Formula & Case & Method & Remark & Result \\
\hline
amorphous HfO2 with 6.7 F per nm² & reaction HfI* + F* + SiI4(g) → HfI2* + SiFI3(g) at a top Hf atom (originally bonded to 5 F and 1 O), 1.19 nm² cell & ωB97M-V//r2SCAN+rVV10 & not checked against measurements; a state may be metastable; one patch of a glass that a learned potential made; the surface is metastable, as it has a lower form & energy of reaction for ligand uptake -0.17 eV \\
an NbOI2-type monolayer of NbOCl2 & at +1% biaxial strain, relaxed from a polar start & HSE06 on r2SCAN+rVV10 geometries & not checked against measurements & in-plane polarization P_2D 169 pC/m; effective charge per metal atom averaged over the polar displacement 9.2 e \\
β-ZrF$_4$(100) bearing one additional ZrF$_4$ unit & reaction Zr(C2H5)* + F* + Zn(C2H5)2(g) → Zr(C2H5)2* + ZnF(C2H5)(g) at the added Zr atom (originally bonded to 6 F), 1.54 nm² cell & RPBE//r2SCAN+rVV10 & not checked against measurements & energy of reaction for ligand uptake 1.35 eV \\
a vacancy of Mo in free-standing monolayer MoSSe (Janus 2H) & - & HSE06 & such values missed their lab check & trap level E$_t$ − E$_v$ (0/+) 0.15 eV; trap depth E$_c$ − E$_t$ (0/+) 1.95 eV; (+1/0) transition level referenced to vacuum -5.91 eV; trap level E$_t$ − E$_v$ (-/0) 1.09 eV; trap depth E$_c$ − E$_t$ (-/0) 1.01 eV; (0/-1) transition level referenced to vacuum -4.97 eV \\
gas-phase reaction In(OEt)3 → In(OEt)2 + OEt & - & a collision-limit estimate on ωB97M-V//PBE0-D3(BJ) & not checked against measurements & log10 of the upper limit to the high-pressure-limit rate constant (s⁻¹) at 200 °C -11.6; log10 of the upper limit to the high-pressure-limit rate constant (s⁻¹) at 300 °C -6.0; log10 of the upper limit to the high-pressure-limit rate constant (s⁻¹) at 400 °C -2.1 \\
gaseous SiF(NHMe)⁺ & doublet, cation of: fluoro(methylamido)silicon & ωB97X-D3(BJ) & - & charge on the Si atom from Hirshfeld population analysis (HPA) 0.85 e; charge on the F atom from Hirshfeld population analysis (HPA) -0.10 e; Hirshfeld charge on the methylamido ligand 0.24 e; Hirshfeld atomic spin population of silicon 0.80; Hirshfeld atomic spin population of fluorine 0.08; Hirshfeld spin population on the methylamido ligand 0.11 \\
H substituting for O in a stack of monoclinic HfO$_2$(010) sandwiched between W(110) electrodes with 5.6 extra O atoms/nm² & 1.8 Å from the electrode's outer plane at interface 1, at a site bonded to 2 Hf + 2 W, 9.4×10¹³ per cm² & r2SCAN & one site in one model; includes a wider rearrangement of the stack; not checked against measurements & ΔE$_f$ at the gate-electrode Fermi level, H$_2$ and O$_2$ molecules as references 4.11 eV \\
OH adsorbate on a clean NiAl(110) substrate & coverage 1.08 per nm², intact & vdW-DF2 & - & shortest O-Al bond length between adsorbate and surface 1.95 Å \\
molecular O$_2$ at an interstitial site in a-InGaZnO$_4$ with a reduced density of 4.75 g/cm³ & at a site beside a void where it rests at charge 0 as a triplet O2 molecule, with O bonded to no metal, and O bonded to no metal, Fermi level at the conduction band minimum, against O2 gas & DD-PBE0 & a learned potential made the glass; not checked against measurements, and a related check on crystals missed; without dispersion; one site in one model; includes a lasting rearrangement of the glass & ΔE$_f$ (charge -2) -1.65 eV \\
NaCl-type MgO with 2 Be substituted for Mg per 16 formula units & one quasi-random cell, (111) film at -2% biaxial strain, space group P1 & r2SCAN+rVV10 & not checked against measurements & calculated VBM–CBM gap 5.79 eV \\
the transition state of the gas-phase protolysis TaF5 + CH3OH → Ta(CH3O)F4 + HF & singlet path & ωB97X-D3(BJ) & - & length of the Ta-F bond being cleaved 2.23 Å; MBO of the breaking Ta–F bond 0.39; length of the H-O bond being cleaved 1.38 Å; MBO of the breaking H–O bond 0.28; incipient Ta–O bond distance 2.00 Å; Mayer bond order (MBO) of the Ta–O bond being formed 0.81 \\
amorphous SiO2 with 4.1 OH per nm² & reaction MeSO3H → O3SMe* + H* (by O-H scission, opening one of the surface's Si-O bonds; MeSO3H = methanesulfonic acid), 1.45 nm² cell & ωB97M-V//r2SCAN+rVV10 & not checked against measurements; one patch of a glass that a learned potential made; the slab has a lower form & reaction energy from the separated reactants to the adsorbed products -1.18 eV \\